DFT results

aluminum nitride (AlN), Ti_Al–Zr_Al complex, charge -1, spin 1/2, about Cs symmetry, nucleus: Ti with 4 N at 2.01 to 2.09 Å, part of the defect, 2.66 Å from the atom with the most spin by HSE06 (remark: transition-metal guests' couplings missed their lab check; the ground state is unsure) => ⁴⁷Ti Fermi contact term a_iso -8.11 MHz, dipolar hyperfine constant T for ⁴⁷Ti (A∥ = a_iso + 2T) -7.21 MHz
MgO in Fm-3m, Al on Mg's site next to Ti on Mg's site, charge 0, spin 3/2, about C2v symmetry, nucleus: Ti with 6 O at 2.23 to 2.24 Å, part of the defect and with the most spin by PBEsol on HSE06 geometries (remark: transition-metal guests' couplings missed their lab check; not a gapped ground state in this method; much of the isotropic part may be the PAW potential's error; the orbital term is left out, and may be large) => ⁴⁷Ti Fermi contact term a_iso 15.7 MHz
beta-gallium oxide in C2/m, Li_Ga–Ti_Ga complex, charge 0, spin 1/2, on the Ga site with 4 O at a mean 1.84 Å and the Ga site with 6 O at a mean 2.00 Å, about C1 symmetry, nucleus: Ti with 6 O at 1.75 to 2.21 Å, part of the defect, 4.52 Å from the atom with the most spin by PBEsol on HSE06 geometries (remark: transition-metal guests' couplings missed their lab check) => ⁴⁷Ti Fermi contact term a_iso -0.04 MHz, dipolar hyperfine constant T for ⁴⁷Ti (A∥ = a_iso + 2T) -0.04 MHz
monoclinic hafnium oxide in P21/c, Sn_Hf–Ti_Hf complex, charge +1, spin 1/2, about C1 symmetry, nucleus: Ti with 7 O at 1.89 to 2.24 Å, part of the defect, 2.06 Å from the atom with the most spin by DD-PBE0 on HSE06 geometries (remark: transition-metal guests' couplings missed their lab check; much of the isotropic part may be the PAW potential's error; the orbital term is left out, and may be large) => ⁴⁷Ti Fermi contact term a_iso 3.24 MHz
anatase titanium dioxide in I41/amd, Mg_Ti–N_O complex, charge 0, spin 1/2, about Cs symmetry, nucleus: Ti with 6 O at 1.90 to 1.97 Å, 4.5 Å from the atom with the most spin, mean of 2 alike by PBEsol on HSE06 geometries => ⁴⁷Ti Fermi contact term a_iso -0.76 MHz, dipolar hyperfine constant T for ⁴⁷Ti (A∥ = a_iso + 2T) -0.13 MHz, e²qQ/h of ⁴⁷Ti 11.9 MHz, Voronoi spin population of the atom 0.001 electrons
monoclinic zirconia in P21/c, Ti_Zr–O_i complex, charge -1, spin 1/2, about C1 symmetry, nucleus: Ti with 7 O at 1.84 to 2.61 Å, part of the defect, 3.64 Å from the atom with the most spin by r2SCAN on HSE06 geometries (remark: transition-metal guests' couplings missed their lab check; this charge is never the stable one; in a test radical the isotropic part was over 25% off the all-electron value) => ⁴⁷Ti Fermi contact term a_iso -0.17 MHz, dipolar hyperfine constant T for ⁴⁷Ti (A∥ = a_iso + 2T) -0.07 MHz
tetragonal SrTiO3 in I4/mcm, Tc on Ti's site, charge +1, spin 1, about C1 symmetry, nucleus: Ti with 6 O at 1.89 to 2.01 Å, 3.91 Å from the atom with the most spin by PBEsol on HSE06 geometries (remark: hardly checked against measurements for such a metal; some of the distortion may be the host's own) => ⁴⁷Ti Fermi contact term a_iso 1.43 MHz, dipolar hyperfine constant T for ⁴⁷Ti (A∥ = a_iso + 2T) -0.17 MHz